Simulation summary

Task: estimate the r²SCAN result for Cu2MgO4 (space group Cmcm).
Answer: shortest Cu–O distance 1.91 Å and shortest Mg–O distance 2.00 Å

Q: What does r²SCAN give for orthorhombic BiCa2NbO6 (space group #36)?
A: The shortest Nb–O distance is 1.84 Å, the shortest Bi–O distance is 2.22 Å and the shortest Ca–O distance is 2.32 Å.

Q: What does r2SCAN+U give for monoclinic CoLi2O7P2 (space group #15)?
A: The shortest P–O distance is 1.49 Å, the shortest Li–O distance is 1.89 Å and the shortest Co–O distance is 1.98 Å.

Task: estimate the r2SCAN+rVV10 result for LiTlMgBr4 (space group P21/m).
Answer: shortest Mg–Br distance 2.48 Å, shortest Li–Br distance 2.52 Å and shortest Tl–Br distance 3.31 Å

Q: What does r2SCAN+rVV10 give for Cs8Au3Br4Cl (space group R-3m)?
A: The shortest Cs–Cl distance is 3.52 Å, the shortest Cs–Au distance is 3.57 Å and the shortest Cs–Br distance is 3.58 Å.

Task: estimate the r²SCAN result for Fe3Ru (space group Pmmn).
Answer: minimum Fe–Fe interatomic distance 2.42 Å and shortest Fe–Ru distance 2.51 Å

Q: What does r²SCAN give for Hf3Ti3Al2 (space group Pmmm)?
A: The shortest Hf–Ti distance is 2.93 Å, the shortest Ti–Al distance is 2.93 Å, the minimum Ti–Ti interatomic distance is 2.93 Å and the minimum Hf–Hf interatomic distance is 2.98 Å.

Task: estimate the r²SCAN result for orthorhombic Au6Mg5Sc (space group #71).
Answer: shortest Mg–Au distance 2.84 Å and shortest Sc–Au distance 2.85 Å